Relaxed structures from a DFT study of the gas-phase ligand exchange NbH2F3 + AlH3 → NbH3F2 + AlH2F

They can include metastable forms and fragments. Learned potentials proposed many of the starting structures.

A free molecule (3 F, 2 H and 1 Nb atoms, singlet), relaxed in ωB97X-D3(BJ):
6
pbc="F F F"
Nb -0.089 -0.006 -0.004
F 0.184 1.719 -0.644
F -1.924 -0.125 -0.09
F 0.348 -1.684 0.669
H 0.843 -0.493 -1.378
H 0.639 0.589 1.448

A free molecule (2 F, 3 H and 1 Nb atoms, singlet), relaxed in ωB97X-D3(BJ):
6
pbc="F F F"
Nb -0.182 -0.108 0.219
F -0.682 1.13 1.496
F -0.606 -1.9 0.063
H -0.891 0.548 -1.208
H 1.527 -0.168 0.437
H 0.834 0.499 -1.009

The products' complex (1 Al, 3 F, 5 H and 1 Nb atoms, singlet), relaxed in ωB97X-D3(BJ):
10
pbc="F F F"
Nb -0.391 1.014 0.286
F -1.963 1.466 1.092
F -1.071 -1.009 -0.278
F 1.166 -0.305 0.259
H -0.576 1.434 -1.366
H 0.671 1.95 1.269
Al 0.448 -1.933 -0.274
H 0.951 -2.228 -1.735
H 0.504 -2.893 0.973
H 0.262 2.504 -0.227

The reactants' complex (1 Al, 3 F, 5 H and 1 Nb atoms, singlet), relaxed in ωB97X-D3(BJ):
10
pbc="F F F"
Nb 0.993 -0.568 -0.007
F 0.114 -1.819 1.045
F 2.653 -1.417 0.175
F 1.759 1.079 -0.39
H -0.595 -0.12 -0.923
H 0.702 -1.185 -1.585
Al -1.461 0.912 0.168
H -2.702 0.158 0.777
H -1.43 2.404 -0.338
H -0.033 0.555 1.079
